First-principles data

formula & symmetry & theory & surface energy γ [J m-2] \\
\hline
(010) Ti$_3$NbC$_4$ surface & Cmmm & r²SCAN & 1.68 \\